Simulation summary

RPBE+D3 gives cubic Sr₃PCl₃ in No. 221 a calculated smallest direct gap of 2.024 eV.